DFT results

Task: estimate the harmonic transition-state theory on rev-vdW-DF2 result for the reaction Mo(NH2)(PF3)* → Mo(NH)(PF3)* + H* on Mo/N-terminated β-Mo2N(001) (remark: this method missed its lab check on barriers).
Answer: log10 of the forward rate constant in s⁻¹ (200 °C) 2.9, log10 of the forward rate constant in s⁻¹ (300 °C) 4.7, log10 of the forward rate constant in s⁻¹ (400 °C) 6.0 and log10 of the backward rate constant in s⁻¹ (300 °C, per site at unit coverages) 2.0

Q: What does HSE06 on r2SCAN geometries give for an In atom (bonded to 5 O; to 6 O without the defect; 3.50 Å from the defect) at an O vacancy (charge 0; the missing O was bonded to 2 In and 2 Zn; nearest metals Zn at 1.7 Å, In at 1.8 Å, In at 2.5 Å, Zn at 2.6 Å and Zn at 3.5 Å) in amorphous In-Ga-Zn-O (In:Ga:Zn = 1:1:2) (remark: such values missed their lab check, which had only other elements; a learned potential made the glass)?
A: The quadrupole coupling C_Q of ¹¹⁵In is 203 MHz.

Task: estimate the r2SCAN+rVV10 result for the reaction Hf(MeCp)2Me(OMe) → C14H19HfO* + H* (by C-H scission; Hf(MeCp)2Me(OMe) = methoxo(methyl)bis(methylcyclopentadienyl)hafnium) on W(110) (clean surface) (lateral cell area: 1.13 nm²) (remark: this method missed its lab check on barriers; crowded by its periodic images).
Answer: transition-state energy (relative to the separated reactants) -2.94 eV

Task: estimate the harmonic transition-state theory on optB88-vdW//rev-vdW-DF2 result for dissociation of adsorbed CH2CHC into CHCHC* and H* on Al-terminated RuAl(100) (remark: the same calculation in rev-vdW-DF2 missed its lab check on barriers).
Answer: log10 of the forward rate constant in s⁻¹ (200 °C) 0.5, log10 of the forward rate constant in s⁻¹ (300 °C) 2.6, log10 of the forward rate constant in s⁻¹ (400 °C) 4.2 and log10 of the backward rate constant in s⁻¹ (300 °C, per site at unit coverages) 4.7

Q: What does LDA give for (Ca, Ti)-codoped w-AlN with Ca on 16.7% and Ti on 16.7% of cation sites (stress-free, one Al32Ca8Ti8N48 SQS, homogeneous ferroelectric reversal along the path through the layered-hexagonal nonpolar reference) (remark: the same calculation in r2SCAN+rVV10 missed its lab check; real films switch at far lower fields)?
A: The intrinsic coercive field from the path's steepest slope (forward) is 17.8 MV/cm and the intrinsic coercive field from the path's steepest slope (backward) is 15.6 MV/cm.

Task: estimate the HSE06//r2SCAN+rVV10 result for the removal of one surface atom as H2O(g) on HBr-adsorbed bixbyite In2O3(111) (10.1 HBr/nm², initially bare) (lateral cell area of 1.78 nm²) (remark: not checked against measurements; a rebuilt layer, which a real surface needn't reach; an upper bound).
Answer: removal energy (at the easiest site found, with any ligands taken from the surface) 0.96 eV

Q: What does B2GP-PLYP-D3(BJ)//ωB97X-D3(BJ) give for the gas-phase dissociative ionization e⁻ + Cu(nacnac)(PH3) → Cu(PH3) + nacnac⁺ (rearranged) + 2 e⁻ (nacnac: N,N'-dimethyl-2,4-pentanediiminato) (remark: not checked against measurements)?
A: The thermochemical threshold energy at 0 K is 8.83 eV.

Q: What does r2SCAN+rVV10 give for wurtzite-type Al0.83Sc0.17N with lutetium substituted on 12.5% of the cation sites (fully relaxed Al34Sc8Lu6N48 supercell, one special quasi-random structure) (remark: this method missed its lab check)?
A: The optical permittivity perpendicular to c is 4.89 and the optical permittivity along c is 5.13.

Q: What does r²SCAN give for a substitutional chlorine impurity (Cl_O) in low-density (5.53 g cm⁻³) amorphous InGaZnO4 (remark: a learned potential made the glass; not checked against measurements; some of its traps are shallow in r2SCAN, and may ionise in a larger cell)?
A: The standard deviation over sites of the transition level (+1/-1) is 0.12 eV.

Q: What does GGA-PBEsol give for wurtzite-type GaN with lutetium substituted on 25% of the cation sites (fully relaxed Ga36Lu12N48 supercell, one special quasi-random structure) (remark: the same calculation in r2SCAN+rVV10 missed its lab check)?
A: The optical permittivity perpendicular to c is 6.24 and the optical permittivity along c is 6.41.

Q: What does PBEsol on rescaled r2SCAN geometries give for a freestanding 1.12 nm thick membrane with (110) surface orientation, made of cubic Mo (No. 229) (5 atomic layers thick, top surface covered by an ordered chlorine overlayer at 7.1 atoms nm⁻², T = 300 K, current ∥ [1-1-1]) (remark: not checked against measurements; the adsorbed atoms are so close that they probably repel and overlap)?
A: The ballistic conductance per width (Fermi level shifted by -0.2 eV) is 16.1 G₀/nm, the ballistic conductance per width (Fermi level shifted by -0.1 eV) is 15.1 G₀/nm, the ballistic conductance per width (Fermi level shifted by +0.1 eV) is 16.2 G₀/nm and the ballistic conductance per width (Fermi level shifted by +0.2 eV) is 18.0 G₀/nm.

Q: What does HISS give for a Rh_i center in m-HfO2 (μ_tot(q = +1) = 0 μB, μ_tot(q = 0) = 1 μB) (remark: one charge is never the lowest (negative U); a lower electronic state was found; such values missed their lab check)?
A: The relaxation energy (charge +1, from the geometry of charge 0) is 1.78 eV, the Huang Rhys factor (charge +1, from the geometry of charge 0) is 65, the effective phonon energy (charge +1, along the +1/0 configuration coordinate) is 24 meV, the relaxation energy (charge 0, from the geometry of charge +1) is 1.54 eV, the Huang Rhys factor (charge 0, from the geometry of charge +1) is 60 and the effective phonon energy (charge 0, along the +1/0 configuration coordinate) is 22 meV.

Q: What does optB88-vdW//rev-vdW-DF2 give for OCCHCO* → CHCO* + CO* on Ru(10-11) (remark: not checked against measurements)?
A: The reaction energy (each species adsorbed separately) is -0.24 eV.

Q: What does rev-vdW-DF2 give for the reaction CH2* → CH* + H* on Si-terminated TiSi(210) (axes b < c < a)?
A: The C-H distance in the transition state (breaking bond) is 1.65 Å, the magnitude of the transition state's imaginary frequency (rigid slab) is 1057 cm-1, the net Bader charge on the adsorbate in the transition state is -1.45 e and the zero-point correction to the forward barrier is -0.14 eV.

Task: estimate the r2SCAN-D4//ωB97X-D3(BJ) result for the gas-phase dissociative electron attachment e⁻ + P(OMe) → P + OCH3⁻ (remark: not checked against measurements).
Answer: thermochemical threshold energy at 0 K 1.80 eV

Task: estimate the rev-vdW-DF2 result for the band of the antisymmetric C-H stretch of CH3 bonded to N (the higher in wavenumber of 2 such; one mode per cell) at the reacting site before the step O-H* + O-SiMe2(NMe2)* → (O)2SiMe2* + HNMe2 (earlier: SiMe2(NMe2)2 binds at O-H and loses NMe2 as HNMe2) on amorphous SiO2 with 4.1 OH per nm² (1.5 nm² cell) (remark: one small patch, and a learned potential made the glass).
Answer: mean length of the stretching bonds 1.098 Å